Formula; Symmetry; System; Functional; Remark; Result
β-Ga2O3; C2/m; Mg_Ga–Ga_i center, charge +1, spin 1/2, on the Ga site with 6 O at a mean 2.00 Å, about C1 symmetry, nucleus: Mg with 6 O at 2.01 to 2.17 Å, part of the defect, 3.22 Å from the atom with the most spin; DFT-HSE06; "this charge is never the stable one; the isotropic part lacks core polarization"; "smallest-magnitude principal value of the ²⁵Mg hyperfine tensor 0.12 MHz; intermediate-magnitude principal value of the ²⁵Mg hyperfine tensor -0.12 MHz; magnesium-25 hyperfine interaction along the principal axis of strongest coupling 0.20 MHz"
gaseous CoI(CO)3; -; name: tricarbonyliodocobalt; binary-encounter-Bethe (BEB) theory on G0W0 levels//ωB97X-D3(BJ); "not checked against measurements; a ground state's spin is unsure"; "kiz (Maxwellian, Te = 2 eV) 8.4e-16 m³/s; kiz (Maxwellian, Te = 3 eV) 5.2e-15 m³/s; kiz (Maxwellian, Te = 5 eV) 2.7e-14 m³/s; kiz (Maxwellian, Te = 10 eV) 1.2e-13 m³/s"